First-principles data

| Crystal | Symmetry | Method | Result |
|---|---|---|---|
| Al2 As4 Ga1 Tl1 | I-4, #82 | r²SCAN+rVV10 | density 5.38 g/cm³; energy above competing phases 43 meV/atom; cohesive energy 3.52 eV/atom |
| Cu1 Hg3 O4 | C2/c, #15 | r²SCAN+U | density 10.52 g/cm³; energy above competing phases 59 meV/atom |
| Fe1 O2 | I-42d, #122 | r²SCAN+U | density 3.31 g/cm³; energy above competing phases 449 meV/atom |
| RbInAs4 | C2 | r²SCAN+rVV10 | density 4.51 g/cm³; energy above competing phases 26 meV/atom; cohesive energy 2.97 eV/atom |